| crystal | symmetry | functional | net magnetic moment [μB per atom] |
|---|---|---|---|
| CuGe16F31 | P1 | r2SCAN+D4 | 0.00 |